Calculated properties

Task: estimate the r²SCAN+rVV10 result for Si₂Se₃S (No. 8).
Answer: ⟨q_Bader⟩(Si) 2.37 e, ⟨q_Bader⟩(Se) -1.13 e and ⟨q_Bader⟩(S) -1.35 e

Task: estimate the r2SCAN meta-GGA result for La2Rh2Ir3B4 (Fmmm).
Answer: DOS(E_F) (with SOC) 0.35 per eV per atom and atomisation energy per atom including spin-orbit effects 6.46 eV atom⁻¹

Q: What does r2SCAN meta-GGA give for Hf₄AgAu (No. 123)?
A: The R(450 nm) is 51 %, the R(550 nm) is 50 %, the R(633 nm) is 52 % and the R(650 nm) is 54 %.

Task: estimate the r²SCAN+rVV10 result for Sn₂SeS₃ (No. 166).
Answer: calculated bandgap energy 1.10 eV

Task: estimate the r²SCAN+U+rVV10 result for FrFeI₃ (No. 15).
Answer: average volume of francium atoms by Bader partitioning 44.3 Å3, average volume of iron atoms by Bader partitioning 13.1 Å3 and average volume of iodine atoms by Bader partitioning 46.3 Å3

Q: What does r²SCAN+rVV10 give for SrPb₃I₂Br₆ (No. 12)?
A: The absolute value of eQV_zz/h at the iodine nucleus is 439 MHz and the highest I NQR frequency is 116 MHz.

Q: What does r²SCAN+rVV10 shifted to the HSE06 gap give for Tl₂Sc₂SnSe₆ (No. 12)?
A: The calculated absorption onset energy minus bandgap is 0.76 eV, the photon energy hν at the 10 per micron onset of direct absorption is 1.99 eV, the α_dir(589 nm) is 11 per μm and the maximum theoretical PV efficiency for a 0.5-micrometer-thick absorber (direct absorption only) is 11.8 %.

Task: estimate the r2SCAN meta-GGA result for La₃Co₃Zn (No. 63).
Answer: 3d orbital population per Zn atom (occupied states) 9.9 and occupied Zn 3d band center relative to the Fermi level -7.31 eV

Task: estimate the r²SCAN+rVV10 result for K2SiCl6 (Fm-3m).
Answer: ⟨q_Bader⟩(K) 0.88 e, ⟨q_Bader⟩(Si) 2.88 e and ⟨q_Bader⟩(Cl) -0.77 e

Q: What does r2SCAN meta-GGA give for Sc₄ZrAl₅ (No. 123)?
A: The plasma frequency ω_p is 2.92 eV, the r.m.s. Fermi speed is 3.52 ×10⁵ m/s, the interconnect figure of merit ρλ is 22.2 ×10⁻¹⁶ Ω m², the lowest Drude plasma frequency is 2.10 eV, the ω_p,max is 3.25 eV and the ρ × λ (best axis) is 18.5 ×10⁻¹⁶ Ω m².

Task: estimate the r²SCAN+U result for AgVO(AsO₄) (No. 15).
Answer: elastic modulus c44 32.3 GPa, elastic modulus c55 85.5 GPa, elastic modulus c66 39.9 GPa, elastic modulus c15 25.9 GPa, elastic modulus c25 13.0 GPa and elastic modulus c35 -26.8 GPa

Task: estimate the r2SCAN meta-GGA result for Y₂PtGa₃ (No. 69).
Answer: unscreened Drude plasma energy 4.06 eV, lowest of the three principal unscreened plasma energies 3.14 eV, energy of the lowest plasmon mode 13.83 eV, localized surface plasmon resonance quality factor −ε_1/ε_2 at 633 nm 0.05, opaque-surface solar absorptance α_sol 43 % and luminous transmittance T_lum for a 10 nm thin film 31 %